BN (F-43m), vacancy of N, charge 0, spin 1/2, about D2d symmetry, nucleus: B with 4 N at 1.56 Å, 2.52 Å from the atom with the most spin, mean of 8 alike / HSE06 (remark: in a test radical the isotropic part was over 25% off the all-electron value) / A(¹¹B) principal value (smallest in magnitude) 6.40 MHz / principal ¹¹B hyperfine coupling constant with the second-largest absolute value 6.62 MHz / largest-magnitude principal value of A(¹¹B) 9.45 MHz / part of the ¹¹B hyperfine constant a<sub>iso</sub> due to core-electron spin polarization -0.76 MHz